First-principles data

With optB88-vdW//rev-vdW-DF2, we obtain for CHOH on Ru(10-15) at an initial Cp coverage of 1.8 nm⁻² (1.69 nm² cell) (remark: the same calculation in rev-vdW-DF2 missed its lab check on clean surfaces) a formation energy w.r.t. CH4(g) + H2O(g) + H2(g) of 0.78 eV.

Calculations on F on O's site in amorphous In-Ga-Zn oxide (In:Ga:Zn = 1:1:2) (mean over sites, Fermi level at the conduction band minimum, against ½F2 and ½O2) with HISS (remark: a learned potential made the glass; not checked against measurements) yield a defect formation energy, q = +1 of -0.33 eV.

With rev-vdW-DF2, we obtain for CH2CHCHC adsorbed on Si-terminated HfSi(210) (axes b < c < a) (remark: this method missed its lab check) a formation energy ΔEf with respect to gaseous CH4 and H2 of 3.84 eV.

Calculations on F_i in a-In-Ga-O (In:Ga = 1:5) (at a site where it rests at charge -1 as a fluoride ion, with F bonded to Ga at 1.83 Å, In at 2.15 Å, Fermi level at the conduction band minimum, against ½F2) with HISS (remark: a learned potential made the glass; not checked against measurements; one site in one model) yield a defect formation energy, q = -1 of -3.90 eV.

With rev-vdW-DF2, we obtain for SiH2I on Ni-terminated δ-Ni2Si(100) (b < a < c setting) with 2.9 PF3 nm⁻² preadsorbed (1.05 nm² cell) (remark: this method missed its lab check on clean surfaces; the layer rearranges into a higher form than its reference, and a lower one may exist) a formation energy w.r.t. SiH4(g) + HI(g) + H2(g) of -2.58 eV.

Calculations on interstitial hydrogen close to the interface of SiO2 with the (001) face of silicon (model 2) (1.1 Å into the Si from interface 1, bonded to 2 Si at charge +1, bonded to 1 Si at charge -1, Fermi level at the VBM of Si, against H2 molecules) with HISS (remark: one site in one model; includes a wider rearrangement of the stack; not checked against measurements) yield a formation energy (q = +1) of -0.19 eV and a formation energy (q = 0) of 0.88 eV.

Calculations on oxygen vacancy in amorphous Ga–Sn–Zn–O (Ga:Sn:Zn = 1:2:4) (mean over sites, Fermi level at the conduction band minimum, against ½O2) with HSE06 (relaxed in HSE06) (remark: a learned potential made the glass; not checked against measurements) yield a defect formation energy, q = +2 of 3.42 eV.

With r2SCAN, we obtain for near-interfacial O_i defect in an a-Al2O3/a-SiO2 stack (0.1 Å into the amorphous SiO2 from interface 2, bonded to 1 Al + 1 O at charge +1, bonded to 3 Al at charge -2, Fermi level at the VBM of amorphous Al2O3, against O2 molecules) (remark: one site in one model; not converged with the cell's size; not checked against measurements) a formation energy (q = +1) of 1.64 eV.